Computed values

[DFT-r2SCAN] orthorhombic Hf2CrN3 (No. 71): formation energy per atom = -1.50 eV/atom
[PET-MAD-S 1.6 (machine-learned potential)] tetragonal Ba2Zn7Al (No. 115): formation energy per atom = -0.23 eV/atom
[MS0] ζ-Cu10Sn3 (No. 176) (remark: doubtful: it includes the strain energy of another functional's geometry): formation energy per atom = -0.03 eV/atom
[DFT-HSE06] SrMgAg (P4/nmm) (remark: doubtful: it includes the strain energy of another functional's geometry): formation energy per atom = -0.21 eV/atom
[DFT-PBEsol] monoclinic In3P2As (No. 9): formation energy per atom = -0.20 eV/atom
[DFT-HSE06] Zr2MoAu (P4/mmm) (remark: doubtful: it includes the strain energy of another functional's geometry): formation energy per atom = -0.35 eV/atom
[DFT-r2SCAN] tetragonal Cd4SeSTe2 (No. 82): formation energy per atom = -0.65 eV/atom
[DFT-HSE06] tetragonal Co2AlSi (No. 123) (remark: doubtful: it includes the strain energy of another functional's geometry): formation energy per atom = -0.36 eV/atom
[SevenNet-l3i5+D3(BJ) (machine-learned potential)] orthorhombic Ca2MgO3 (No. 71): formation energy per atom = -2.93 eV/atom
[SevenNet-0 (machine-learned potential)] monoclinic PtTa2Te3Se3 (No. 8) (remark: doubtful: it includes the strain energy of another functional's geometry): formation energy per atom = -0.55 eV/atom
[MACE-MPA-0 (machine-learned potential)] orthorhombic Cd2Hg4Zn6Te3Se9 (No. 42): formation energy per atom = -0.48 eV/atom
[DFT-PBEsol] rhombohedral Fe3Ir (No. 166): formation energy per atom = 0.06 eV/atom